First-principles data

crystal	symmetry	system	functional	remark	result
beta-Si3N4	P63/m	Ge on Si's site, charge -2, Ge relaxed off the site, like an interstitial beside a vacancy, no free-carrier scattering, 1e20 defects/cm³, averaged over directions	PBEsol (partly with r²SCAN force constants) + T-matrix and Boltzmann transport	the same calculation in r2SCAN missed its lab check on dopants that give free carriers; may not be converged in the phonon mesh; this method makes the pure crystal's conductivity far too high	lattice thermal conductivity at 300 K (with only the defect's mass change) 103 W/(m K)
free-standing (011) slab of nonpolar orthorhombic (Pbcn) Hf0.5Zr0.5O2 with 5 cation layers	-	pristine surface, alternating planes of hafnium and zirconium, indexed using lattice parameters 4.9, 5.7 and 5.2 Å	LDA on r²SCAN+rVV10 geometries	not checked against measurements	energy of the crystal that it was cut from relative to the bulk monoclinic (P21/c) phase 194.4 meV per cation
(10-14) NiCl2	-	reaction Ni(PMe3)* + PMe3(g) → Ni(PMe3)2* at a top Ni atom (originally bonded to 5 Cl), simulation cell with a 1.44 nm² cross-section parallel to the surface	r²SCAN+rVV10	not checked against measurements; another spin state is close in energy	reaction energy of the ligand's uptake -0.36 eV
gas-phase dissociative electron attachment e⁻ + ZnH(iPr) → Zn(iPr) + H⁻	-	-	PBE0-D3(BJ)//ωB97X-D3(BJ)	not checked against measurements	thermochemical threshold energy at 0 K 2.50 eV
the aqueous equilibrium [TeCl3(OH)(H2O)] + Cl⁻ + H⁺ ⇌ [TeCl4(H2O)2]	-	-	ωB97M-V/SMD//B3LYP-D4 with no outer waters and a literature proton hydration energy	not checked against measurements, and ωB97M-V/SMD's mean absolute error on binding constants is 8.1 log units	log10 of the equilibrium constant at 25 °C -3.6; standard Gibbs energy of reaction at 25 °C 20.3 kJ/mol
clean Ru(0001)	-	reaction [I]* + Hf(NMe2)4 → NMe2* + [I]Hf(NMe2)3* (Hf(NMe2)4 = tetrakis(dimethylamido)hafnium) at a full inhibitor layer of iodoethane (bound by EtI → C2H4* + I* + ½ H2; 2.5 per nm²), less one molecule per cell,, cell footprint 1.57 nm²	r²SCAN+rVV10	not checked against measurements	transition-state energy (relative to the separated reactants) -0.58 eV; activation barrier (from the adsorbed state) 0.70 eV; reaction energy (from the separated reactants to the adsorbed products) -0.99 eV; reaction energy (from the separated reactants to the separated products) 0.93 eV
otherwise clean Si(001) surface in its 2×1 reconstruction under −3.0% in-plane strain	-	reaction PH2* → PH* + H* (decomposition of an adsorbed fragment; the group's H moves to a surface Si atom that is two bonds from its site, and its P atom bonds to a surface Si atom that is two bonds from its site) at the two atoms of one dimer (Si-PH2 and Si-H), cell cross-section 2.22 nm² parallel to the surface	RPBE//r²SCAN+rVV10	not checked against measurements; a bare dimer is flat rather than buckled in some state	reaction energy -0.06 eV; reaction energy (to the product, at the best site found) -0.57 eV
BeO	P6_3mc	slip by 1/3[-12-10] on (10-10), slip between atomic layers 1.51 Å apart, 3% compression along the plane normal, energies as enthalpies at fixed normal stress	HSE06 on r²SCAN geometries	not checked against measurements	unstable stacking fault energy (also relaxed sideways) 3040 mJ/m²
subsurface O interstitial at the Si-terminated C54 TiSi2(111) surface	-	axes a < b < c, the most weakly bound atom of an adsorbed layer of 10.3 O atoms/nm² (7 per cell), with the others left on the surface, most stable site 2.15 to 4.3 Å deep	rev-vdW-DF2	the clean surface is partly reconstructed	height of O above the clean surface's top atoms -3.75 Å; distance from O to the nearest Si 1.74 Å; distance from O to the nearest Ti 1.98 Å; distance from O to the nearest other O of the layer 3.88 Å; Bader charge of O -1.62 e
surface step Mo(CH2CHCH2)* + O* → Mo* + CH2CH(CH2)O* on the Mo(321) surface	-	-	r²SCAN+rVV10//rev-vdW-DF2	the same calculation in rev-vdW-DF2 missed its lab check; the saddle is only one stage's, and another may be higher; DFT didn't follow the whole path	activation barrier from the separately adsorbed reactants 2.86 eV
amorphous InGaZnO4 generated with a cooling rate of 270 K/ps	-	nearest metal to an H on metal at an O vacancy holding two H (charge +2)	LAK ΔSCF on r²SCAN geometries	not checked against measurements; a learned potential made the glass; without the cell's charged background, about 0.2 eV higher per unit of positive charge; some sites include a lasting rearrangement of the glass	core-level Ga 2p binding-energy shift (relative to its element's mean in the defect-free film, mean over 5 sites where that is Ga) 0.42 eV; core-level Ga 2p binding-energy shift (relative to its element's mean in the defect-free film, lowest of 5 sites where that is Ga) 0.18 eV; core-level Ga 2p binding-energy shift (relative to its element's mean in the defect-free film, highest of 5 sites where that is Ga) 0.67 eV
gas-phase dissociative ionization e⁻ + SnCl4(py) → SnCl4⁺ + pyridine + 2 e⁻	-	py: pyridine	PBE0-D3(BJ)//ωB97X-D3(BJ)	not checked against measurements	thermochemical threshold energy at 0 K 11.74 eV
the gas-phase addition MoO2I2 + SiH4 → MoH(O)(SiH3O)I2	-	-	PBE0-D3(BJ)//ωB97X-D3(BJ)	not checked against measurements	activation enthalpy at 298 K (from separated reactants, singlet path) 71.5 kJ/mol
wurtzite ZnO	P6_3mc	Pd replacing Zn (Pd_Zn), total magnetic moment 3 μB for q = +1 and 2 μB for q = 0	HISS	such values missed their lab check	emission width at 0 K (electron capture at charge +1) 0.45 eV
one S atom filling a single Ta vacancy 1.2 Å beneath the Si-terminated (10-12) facet of TaSi2	-	S moves off-site on relaxation	RPBE on rescaled rev-vdW-DF2 geometries	the same calculation in rev-vdW-DF2 missed its lab check on pure metals; metastable, as the impurity lies lower away from the site	substitution energy (S taken from gaseous H2S minus H2, Ta returned to solid Ta) 1.81 eV; segregation energy (from the like site 4.2 Å deep, negative if this site is favored) -2.63 eV
gaseous WOBr2⁺	-	doublet, cation of: dibromooxotungsten	ωB97X-D3(BJ)	-	harmonic wavenumber (mode 1 of 6 in ascending order) 56 cm-1; harmonic wavenumber (mode 2 of 6 in ascending order) 106 cm-1; harmonic wavenumber (mode 3 of 6 in ascending order) 225 cm-1; harmonic wavenumber (mode 4 of 6 in ascending order) 312 cm-1; harmonic wavenumber (mode 5 of 6 in ascending order) 371 cm-1; harmonic wavenumber (mode 6 of 6 in ascending order) 1135 cm-1
NbI5(g) + 9/2 SiH3CH3(g) → NbSi2(s) + 5/2 SiI2(g) + 27/4 H2(g) + 9/2 CH3(g)	-	-	RPBE//rev-vdW-DF2	this method missed its lab check, putting depositions too far uphill	electronic reaction energy 10.61 eV; reaction free energy with each gas at 1 bar (200 °C) 4.61 eV; reaction free energy with each gas at 1 bar (300 °C) 3.53 eV; reaction free energy with each gas at 1 bar (400 °C) 2.44 eV
pristine TiN(100)	-	reaction Ru(EtCp)2 → C14H17Ru* + H* (by C-H scission, on the surface's metal atoms; Ru(EtCp)2 = bis(ethylcyclopentadienyl)ruthenium) at a full inhibitor layer of 1,3-dimethylimidazol-2-ylidene (bound by IMe → C5H7N2* + ½ H2; 3.4 per nm²), supercell area 1.78 nm², p_gas = 10 Pa	transition-state theory on rev-vdW-DF2//r²SCAN+rVV10	not checked against measurements; its electronic state is in doubt; with estimated vibrations	Arrhenius activation energy of the reaction from the adsorbed state (250 °C) 1.87 eV; log10 of the rate constant of the reaction from the adsorbed state in s⁻¹ (250 °C) -4.5
gas-phase reaction Si(CH2tBu)(NMe2)3 → Si(NMe2)3 + CH2tBu	-	-	a collision-limit estimate on PBE0-D3(BJ)	not checked against measurements	log10 of an upper bound on the high-pressure rate constant in s⁻¹ (200 °C) -16.5; log10 of an upper bound on the high-pressure rate constant in s⁻¹ (300 °C) -9.8; log10 of an upper bound on the high-pressure rate constant in s⁻¹ (400 °C) -5.1
gas-phase dissociative ionization e⁻ + Zr(NMe2)(OH)2 → Zr(OH)2 + NMe2⁺ + 2 e⁻	-	-	B2GP-PLYP-D3(BJ)//ωB97X-D3(BJ)	not checked against measurements; a ground state's spin is unsure; the ion is taken intact, though it has a lower isomer	thermochemical threshold energy at 0 K 12.95 eV
SiF(NCO) + F⁺ dissociation channel of isolated SiF2(NCO)⁺	-	-	ωB97M-V//ωB97X-D3(BJ)	not checked against measurements	dissociation energy at 0 K 13.75 eV
Nb(110) with a terrace Cl coverage of 4.9 nm⁻²	-	etch step *NbOCl2 + *Cl → NbOCl3(g) (the Nb is an adatom, and takes Cl from the terrace), simulation cell with a 1.23 nm² cross-section parallel to the surface	rev-vdW-DF2//r²SCAN+rVV10	not checked against measurements	desorption energy of the gaseous product 4.48 eV
HfO2 (polar orthorhombic Pca2₁) doped with Mg on 3.12% of the cation sublattice and charge-balanced by vacancies on 1.56% of O sites	-	film orientation (111), biaxial strain -3%, one Hf31MgO63 SQS, switching path: uniform, polar ↔ spacer layer swap	LDA	not checked against measurements	switching barrier 52.0 meV per formula unit; energy of the reversed state relative to the start, with the dopants left in place 34.1 meV per formula unit; spontaneous polarization (half the charge switched along c) 58.7 μC/cm²
amorphous In-Ga-Zn oxide (In:Ga:Zn = 1:1:2)	-	Zn atom (bonded to 5 O; 3.37 Å from the defect) at interstitial H (charge -1; as H on metal; nearest metals Zn at 1.7 Å, In at 2.1 Å, Zn at 2.3 Å, Ga at 2.6 Å and In at 3.2 Å)	r2SCAN	such values missed their lab check; a learned potential made the glass; usually not the lowest form at this charge	quadrupole coupling C_Q of ⁶⁷Zn -21.8 MHz; field-gradient asymmetry η 0.18
TiNi2Cu	Pmmn	geometry optimized at the r²SCAN level, axis convention a < c < b	LAK + Boltzmann transport with a constant relaxation time	the same calculation in r2SCAN missed its lab check on Hall coefficients for a constant mean free path; so anisotropic that a polycrystal's value can lie far from the mean	ordinary weak-field Hall coefficient at 295 K (negative if electron-like) (field along a) 3.59 ×10⁻¹⁰ m³/C; ordinary weak-field Hall coefficient at 295 K (negative if electron-like) (field along b) -0.746 ×10⁻¹⁰ m³/C; ordinary weak-field Hall coefficient at 295 K (negative if electron-like) (field along c) 0.726 ×10⁻¹⁰ m³/C; ordinary weak-field Hall coefficient at 295 K (negative if electron-like) (averaged over directions) 1.19 ×10⁻¹⁰ m³/C
aqueous cleavage of the Si-O bond of Si(OH)3-OAl(OH)3⁻ (a cluster model of a silicate of Al) by HF	-	with 3 extra explicit water molecules and 1 M etchant, via an associative route	r²SCAN-D4/SMD//B3LYP-D4	this method missed its lab check; includes the metal's uptake of water; the metal may hold too few waters; forms with a further bridge, which can be much lower, were left out	Gibbs energy of the product complex relative to the separated reactants (25 °C) -5.8 kJ/mol
H2S adsorbed on GaN(0001), with H on three in four of the top Ga atoms	-	molecular adsorption, coverage 0.95 nm⁻²	r²SCAN+rVV10	the slab has an unscreened polarization field	shortest bond from adsorbate S to surface Ga 2.46 Å; largest change in S-H bond length on adsorption 0.018 Å
wurtzite AlN	-	Zr–H complex (Zr_Al–H_i), global-minimum configuration found for each charge state	HSE06	the pair may not be bound; not checked against measurements	lowest principal value of the elastic dipole (positive if it expands the crystal) (charge +2, Fermi level at the valence band top) 9.2 eV; middle principal value of the elastic dipole (positive if it expands the crystal) (charge +2, Fermi level at the valence band top) 9.6 eV; highest principal value of the elastic dipole (positive if it expands the crystal) (charge +2, Fermi level at the valence band top) 21.5 eV
zinc-blende BP	-	F replacing P (F_P), q = +1, S = 1/2, F displaced from the lattice site	r2SCAN	-	on-site force constant of F (softest direction) 3.1 eV/Å²; on-site force constant of F (intermediate direction) 3.2 eV/Å²; on-site force constant of F (stiffest direction) 18.1 eV/Å²
Mo3Si	Pm-3n	O trapped at a vacancy of Mo, oxygen with 1 Si and 2 Mo in its coordination shell	r2SCAN	not checked against measurements	binding energy of interstitial O to the vacancy (positive if they attract, without zero-point energy) 2.12 eV; binding energy of interstitial O to the vacancy (positive if they attract, with zero-point energy) 2.16 eV
reaction IrCp(CO)2* + H* → Ir(CO)2* + CpH* on Si-terminated IrSi(011) (axes b < a < c)	-	-	r²SCAN+rVV10//rev-vdW-DF2	the same calculation in rev-vdW-DF2 missed its lab check; the saddle is only one stage's, and another may be higher; DFT didn't follow the whole path; an earlier saddle may be higher	activation barrier from the separately adsorbed reactants 1.50 eV
gaseous InBr3(NCMe)	-	NCMe: acetonitrile	PBE0-D3(BJ)	-	dipole moment 9.12 D; HOMO energy -7.83 eV; theoretical HOMO-LUMO gap 6.14 eV; zero-point energy 128.4 kJ/mol; standard entropy at 298 K 476 J/(mol K); harmonic wavenumber of the strongest infrared band 2435 cm-1